| crystal | symmetry | system | functional | remark | ΔEf [eV] |
|---|---|---|---|---|---|
| Ni6In2C | P4/mmm | neutral N interstitial, 36-atom cell, from the pure elements | MACE-MPA-0 (machine-learned potential) | doubtful: the cell's symmetry or starting geometry may have kept it from a lower structure | 2.0 |